DFT results

monoclinic CuAgZnSiSe2Te2 (space group C2, no. 5); r2SCAN meta-GGA; ΔH_mix relative to Cu2ZnSiSe2Te2 (Fmm2) and Ag2ZnSiSe2Te2 (Fmm2) 5.719 meV atom⁻¹